DFT results

formula & theory & remark & result \\
\hline
P$\bar{4}$m2 AlInP$_{2}$(100) [zincblende (110)]/R3m barium titanate (11$\bar{2}$0) & r2SCAN+rVV10 with HSE06 band edges & - & E$_{v}$(AlInP$_{2}$) - E$_{v}$(BaTiO$_{3}$) 3.44 eV; E$_{c}$(AlInP$_{2}$) - E$_{c}$(BaTiO$_{3}$) 1.96 eV \\
P-4m2 CdZnTe2(100) [zincblende (110)] on P42/mnm MgF2(110) & r2SCAN+rVV10 with HSE06 band edges & - & E$_{v}$(CdZnTe$_{2}$) - E$_{v}$(MgF$_{2}$) 5.62 eV; E$_{c}$(CdZnTe$_{2}$) - E$_{c}$(MgF$_{2}$) -2.48 eV \\
F$\bar{4}$3m indium phosphide (110)/P$\bar{3}$m1 Mg$_{3}$Nb$_{6}$O$_{11}$(01$\bar{1}$2) & r2SCAN+rVV10 with HSE06 band edges & - & E$_{v}$(InP) - E$_{v}$(Mg$_{3}$Nb$_{6}$O$_{11}$) -0.808 eV; E$_{c}$(InP) - E$_{c}$(Mg$_{3}$Nb$_{6}$O$_{11}$) -0.608 eV \\
P63/mmc GaSe(0001) on I-42d CuAlS2(101) & r2SCAN+rVV10 with HSE06 band edges & - & E$_{v}$(GaSe) - E$_{v}$(CuAlS$_{2}$) 0.804 eV; E$_{c}$(GaSe) - E$_{c}$(CuAlS$_{2}$) -0.538 eV \\
Fm-3m Li2Te(110) on Pnma CaSnO3(001) & r2SCAN+rVV10 with HSE06 band edges & - & E$_{v}$(Li$_{2}$Te) - E$_{v}$(CaSnO$_{3}$) 2.27 eV; E$_{c}$(Li$_{2}$Te) - E$_{c}$(CaSnO$_{3}$) 0.978 eV \\
P$\bar{3}$m1 magnesium antimonide (10$\bar{1}$1)/Pnma tin selenide (100) & r2SCAN+rVV10 with HSE06 band edges & - & E$_{v}$(Mg$_{3}$Sb$_{2}$) - E$_{v}$(SnSe) 0.891 eV; E$_{c}$(Mg$_{3}$Sb$_{2}$) - E$_{c}$(SnSe) 0.426 eV \\
Fm$\bar{3}$m potassium bromide (100)/Pca2$_{1}$ hafnium oxide (100) & r2SCAN+rVV10 with HSE06 band edges & - & E$_{v}$(KBr) - E$_{v}$(HfO$_{2}$) 1.03 eV; E$_{c}$(KBr) - E$_{c}$(HfO$_{2}$) 0.503 eV \\
R$\bar{3}$c aluminum fluoride (01$\bar{1}$2)/Fm$\bar{3}$m rubidium bromide (100) & r2SCAN+rVV10 with HSE06 band edges & - & E$_{v}$(AlF$_{3}$) - E$_{v}$(RbBr) -5.71 eV; E$_{c}$(AlF$_{3}$) - E$_{c}$(RbBr) -0.328 eV \\
P$\bar{4}$3m copper niobium sulfide (100)/P4/nmm bismuth oxybromide (001) & r2SCAN+rVV10 with HSE06 band edges & - & E$_{v}$(Cu$_{3}$NbS$_{4}$) - E$_{v}$(BiOBr) 2.42 eV; E$_{c}$(Cu$_{3}$NbS$_{4}$) - E$_{c}$(BiOBr) 2.20 eV \\
P21/m HfSe3(001) on Pnma LaAsTe(001) & r2SCAN+rVV10 with HSE06 band edges & - & E$_{v}$(HfSe$_{3}$) - E$_{v}$(LaAsTe) -0.279 eV; E$_{c}$(HfSe$_{3}$) - E$_{c}$(LaAsTe) 0.0925 eV \\
F-43m ScPtSb(110) on I41/amd HfSiO4(101) & r2SCAN+rVV10 with HSE06 band edges & - & E$_{v}$(ScPtSb) - E$_{v}$(HfSiO$_{4}$) 4.86 eV; E$_{c}$(ScPtSb) - E$_{c}$(HfSiO$_{4}$) -1.65 eV \\
Fm$\bar{3}$m lead telluride (110)/Pm$\bar{3}$m potassium magnesium hydride (110) & r2SCAN+rVV10 with HSE06 band edges & - & E$_{v}$(PbTe) - E$_{v}$(KMgH$_{3}$) 1.82 eV; E$_{c}$(PbTe) - E$_{c}$(KMgH$_{3}$) -1.42 eV \\
P2$_{1}$/c tricalcium tungstate (10$\bar{1}$)/F$\bar{4}$3m indium antimonide (110) & r2SCAN+rVV10 with HSE06 band edges & - & E$_{v}$(Ca$_{3}$WO$_{6}$) - E$_{v}$(InSb) -3.61 eV; E$_{c}$(Ca$_{3}$WO$_{6}$) - E$_{c}$(InSb) 0.916 eV \\
P6$_{3}$/mmc indium monoselenide (0001)/P6$_{3}$/mmc Al$_{5}$C$_{3}$N(0001) & r2SCAN+rVV10 with HSE06 band edges & - & E$_{v}$(InSe) - E$_{v}$(Al$_{5}$C$_{3}$N) -0.681 eV; E$_{c}$(InSe) - E$_{c}$(Al$_{5}$C$_{3}$N) -1.86 eV \\
R3c BiAlO$_{3}$(11$\bar{2}$0)/R$\bar{3}$c lanthanum aluminate (10$\bar{1}$4) & r2SCAN+rVV10 with HSE06 band edges & - & E$_{v}$(BiAlO$_{3}$) - E$_{v}$(LaAlO$_{3}$) 0.267 eV; E$_{c}$(BiAlO$_{3}$) - E$_{c}$(LaAlO$_{3}$) -1.30 eV \\
P63/mmc MoSe2(0001) on Cmcm Ta3N5(110) & r2SCAN+rVV10 with HSE06 band edges & - & E$_{v}$(MoSe$_{2}$) - E$_{v}$(Ta$_{3}$N$_{5}$) 0.420 eV; E$_{c}$(MoSe$_{2}$) - E$_{c}$(Ta$_{3}$N$_{5}$) -0.414 eV \\
Fm-3m NaI(110) on P-6c2 BaTiSi3O9(0001) & r2SCAN+rVV10 with HSE06 band edges & - & E$_{v}$(NaI) - E$_{v}$(BaTiSi$_{3}$O$_{9}$) 1.70 eV; E$_{c}$(NaI) - E$_{c}$(BaTiSi$_{3}$O$_{9}$) 1.10 eV \\
F$\bar{4}$3m gallium arsenide (100)/Fm$\bar{3}$m sodium chloride (100) & r2SCAN+rVV10 with HSE06 band edges & - & E$_{v}$(GaAs) - E$_{v}$(NaCl) 3.75 eV; E$_{c}$(GaAs) - E$_{c}$(NaCl) -1.63 eV \\
F-43m CdS(110) on R-3m CuAlO2(01-12) & r2SCAN+rVV10 with HSE06 band edges & - & E$_{v}$(CdS) - E$_{v}$(CuAlO$_{2}$) -0.417 eV; E$_{c}$(CdS) - E$_{c}$(CuAlO$_{2}$) -1.80 eV \\
P2$_{1}$/c Ba$_{3}$As$_{14}$(010)/P4$_{2}$/mnm tin dioxide (110) & r2SCAN+rVV10 with HSE06 band edges & - & E$_{v}$(Ba$_{3}$As$_{14}$) - E$_{v}$(SnO$_{2}$) 2.33 eV; E$_{c}$(Ba$_{3}$As$_{14}$) - E$_{c}$(SnO$_{2}$) 1.23 eV \\
Fm-3m NaH(100) on P4/nmm BaHCl(001) & r2SCAN+rVV10 with HSE06 band edges & - & E$_{v}$(NaH) - E$_{v}$(BaHCl) 0.826 eV; E$_{c}$(NaH) - E$_{c}$(BaHCl) 1.29 eV \\
R$\bar{3}$m nickel bromide (0001)/P6$_{3}$mc beryllium oxide (11$\bar{2}$0) & r2SCAN+rVV10 with HSE06 band edges & - & E$_{v}$(NiBr$_{2}$) - E$_{v}$(BeO) 1.24 eV; E$_{c}$(NiBr$_{2}$) - E$_{c}$(BeO) -5.07 eV \\
F$\bar{4}$3m indium antimonide (110)/P$\bar{3}$m1 Sm$_{2}$O$_{2}$Se(01$\bar{1}$1) & r2SCAN+rVV10 with HSE06 band edges & 4f levels left out & E$_{v}$(InSb) - E$_{v}$(Sm$_{2}$O$_{2}$Se) 1.36 eV; E$_{c}$(InSb) - E$_{c}$(Sm$_{2}$O$_{2}$Se) -1.52 eV \\
Cmce potassium peroxide (111)/F$\bar{4}$3m gallium arsenide (111)B, coincidence cell 2 & r2SCAN+rVV10 with HSE06 band edges & - & E$_{v}$(KO) - E$_{v}$(GaAs) -0.781 eV; E$_{c}$(KO) - E$_{c}$(GaAs) 2.15 eV \\